Calculated properties

CsNb₄O₅F (space group P4/mmm) by G₀W₀@r2SCAN → G0W0 band narrowing at the Fermi level (r2SCAN starting point) -2 %, width of the occupied bands in r²SCAN-based single-shot GW 10.76 eV, Fermi-level renormalisation factor Z from single-shot GW on r²SCAN 0.632
Na2CdSnS4 (space group I-4) by Boltzmann equation in the hybrid HSE06 → wave-like tunneling fraction of κ_L at room temperature from the Boltzmann transport equation with HSE06 5.53 %, max-to-min anisotropy ratio of the phonon thermal conductivity at room temperature from HSE06 BTE calculations 1.07, κ_L along the lowest-κ direction at room temperature (HSE06, BTE) 2.36 W/(m K), phonon ⟨Γ/ω⟩ at room temperature (HSE06, BTE) 3.09 %, orientation-averaged phonon thermal conductivity at room temperature calculated with the HSE06 hybrid functional 2.4 W/(m K)
BiSb₃Se₆ (space group P2₁/m), temperature: 300 by DFT (PBEsol) → PBEsol phonon thermal conductivity in the c direction at room temperature from the Boltzmann transport equation 0.27 W/(m K)
CaAu2Si2 (space group I4/mmm) by DFT (r2SCAN) → modulus of rigidity 42 GPa, tensile modulus 110 GPa
Ba₃NbAs₃O (space group Pnma) by DFT (r2SCAN) → bulk modulus B_0 41 GPa
TiGeO₄ (space group I4₁md), temperature: 300 by DFT (r2SCAN) → c-axis phonon thermal conductivity κ_ph at room temperature (Boltzmann transport equation, r²SCAN meta-GGA) 7.16 W/(m K)
Ca3Lu4O9 (space group R3) by DFT (r2SCAN) → phononic thermal conductivity κ_ph parallel to the crystallographic a axis at room temperature from the BTE at the r2SCAN level 3.18 W/(m K), b-axis lattice thermal conductivity at room temperature from the Boltzmann transport equation with r2SCAN 3.18 W/(m K), c-axis phonon thermal conductivity κ_ph at room temperature (Boltzmann transport equation, r²SCAN meta-GGA) 3.76 W/(m K), phonon MFP at 50% of cumulative κ_L at room temperature from the Boltzmann transport equation with r2SCAN 53.7 nm, average lattice thermal conductivity κ_L at room temperature without isotope scattering (Boltzmann transport equation, r2SCAN) 3.37 W/(m K), proportion of heat-carrying phonon scattering due to four-phonon interactions in an r2SCAN BTE calculation at room temperature 9.6 %
orthorhombic copper zinc silicon selenide by MPB, on r2SCAN with the gap of HSE06 → smallest distance between the centers of two waveguides for 1550 nm light 1394 nm